Simulation summary

- Au5Ag6Sn (Immm), (001) surface, 18.4 Å film: r²SCAN+SOC workfunction 4.53 eV
- In6AsSb5 (Amm2), (010) surface, 8.9 Å film: hybrid DFT (HSE06) workfunction 4.42 eV
- La3Bi2Se (P-3m1), (10-10) surface, 7.8 Å film: DFT (r2SCAN) workfunction 2.76 eV
- Pd2SrSb2, (100) slab, about 14 Å thick, with Cu for the outermost Pd: DFT (PBEsol) workfunction 3.98 eV
- Zn2Mg3Sr4, (110) slab, about 8 Å thick (on the ordered crystal's own axes), with In for the outermost Zn: mBEEF workfunction 2.92 eV
- Au3Cu2 (Immm), (001) surface, 15.0 Å film: hybrid DFT (HSE06) workfunction 4.95 eV
- Nb7Ti(100) surface (I4/mmm), 11.5 Å film: DFT (PBEsol) workfunction 4.62 eV
- RhNb, (001) slab, about 11 Å thick, with Ta for the outermost Nb: HISS workfunction 4.60 eV
- TaTi2Ge6(001) surface (C222), 6.7 Å film: rev-vdW-DF2 workfunction 4.15 eV
- RhNbBaAs2(100) surface (I-4m2), 8.2 Å film: DFT (PBEsol) workfunction 3.81 eV
- AlGaZn2La, (100) slab, about 10 Å thick ({100} on the underlying tetragonal axes): DFT (r2SCAN) workfunction 3.88 eV
- Ga4Ca3Si2(110) surface (C2/m), 7.8 Å film: DFT (LDA) workfunction 4.15 eV